When the coherent twin boundary on (10-12) in Cd [P63/mmc] (after sliding sideways from the ideal structure) is calculated with PBEsol on r2SCAN geometries (remark: not checked against measurements), the fault energy per unit area is 52.2 mJ/m².
We ran PBEsol on r2SCAN geometries on the inclusion of four hexagonally stacked layers on (111) in silver (Ag) [Fm$\bar{3}$m, no. 225] (both interfaces combined) (remark: not checked against measurements) and found that its fault energy per unit area is 51.2 mJ/m².
When the coherent twin boundary through the anions on (111) in zirconium nitride (ZrN) [Fm$\bar{3}$m, no. 225] is calculated with LDA on r2SCAN geometries (remark: not checked against measurements), the fault energy per unit area is 1131 mJ/m².
We ran LDA on r2SCAN geometries on the extrinsic stacking fault on (111) in gallium antimonide (GaSb) [F$\bar{4}$3m, no. 216] (remark: not checked against measurements) and found that its fault energy per unit area is 44.4 mJ/m².
We ran r²SCAN on the antiphase boundary on (110) in ZnCu [Pm$\bar{3}$m, no. 221] (fault vector 1/2[1$\bar{1}$1]) (remark: this method missed its lab check) and found that its fault energy per unit area is 104 mJ/m².
We ran HSE06 on r2SCAN geometries on the I1 stacking fault on (0001) in zinc sulphide (ZnS) [P6$_{3}$mc, no. 186] (remark: not checked against measurements) and found that its fault energy per unit area is -3.6 mJ/m².
When the antiphase boundary on (110) in BAs [F-43m] (after sliding sideways from the ideal structure, with 2×10²⁰ free holes per cm³) is calculated with HSE06 on r2SCAN geometries (remark: not checked against measurements; the cell has little or no gap), the fault energy per unit area is 329 mJ/m².
When the I3 (T2) stacking fault on (0001) in Sc [P63/mmc] is calculated with r²SCAN (remark: not checked against measurements), the fault energy per unit area is 183 mJ/m² and the unrelaxed fault energy is 188 mJ/m².
When the I2 stacking fault on (0001) in Mg [P63/mmc] is calculated with PBEsol on r2SCAN geometries (remark: not checked against measurements), the fault energy per unit area is 36.0 mJ/m².
We ran PBEsol on r2SCAN geometries on the coherent twin boundary on (111) in indium antimonide (InSb) [F$\bar{4}$3m, no. 216] (rotation twin, 3% compression along the plane normal, enthalpy at that constant normal stress) (remark: not checked against measurements) and found that its fault energy per unit area is 21.0 mJ/m².
We ran RPBE on r2SCAN geometries on the antiphase boundary on (110) in IrAl [Pm-3m] (with a shift of 1/2[1-11], after sliding sideways from the ideal structure, under 3% tensile strain along the plane's normal, counting the work against that constant stress) (remark: the same calculation in r2SCAN missed its lab check) and found that its fault energy per unit area is 211 mJ/m².
When the inclusion of four cubically stacked layers on (0001) in indium phosphide (InP) [P6$_{3}$mc, no. 186] (both interfaces combined) is calculated with LDA on r2SCAN geometries (remark: not checked against measurements), the fault energy per unit area is -49.5 mJ/m².
When the antiphase boundary on (110) in indium arsenide (InAs) [F$\bar{4}$3m, no. 216] (with in-plane displacement from the ideal configuration, normal strain ε$_{⊥}$ = +3%, including work against constant σ$_{⊥}$) is calculated with LDA on r2SCAN geometries (remark: not checked against measurements), the fault energy per unit area is 359 mJ/m².
We ran PBEsol on r2SCAN geometries on the coherent twin boundary on (111) in aluminum nitride (AlN) [F$\bar{4}$3m, no. 216] (rotation-type twin) (remark: not checked against measurements) and found that its fault energy per unit area is -77.2 mJ/m².
When the inversion domain boundary of the type IDB* on (11-20) in silicon carbide (SiC) [P6$_{3}$mc, no. 186] is calculated with LDA on r2SCAN geometries (remark: not checked against measurements), the fault energy per unit area is 564 mJ/m².
When the I2 stacking fault on (0001) in ruthenium (Ru) [P6$_{3}$/mmc, no. 194] (normal strain of −3% across the plane (negative = compressive), σ$_{⊥}$ held at the resulting value and its work included) is calculated with r²SCAN (remark: not checked against measurements), the fault energy per unit area is 835 mJ/m².